| compound | space group | method | formation energy [eV per atom] |
|---|---|---|---|
| LiMoO2 | P-1, #2 | r2SCAN | -2.1 |
| Sb3AsO6 | R-3m, #166 | r2SCAN+rVV10 | -1.4 |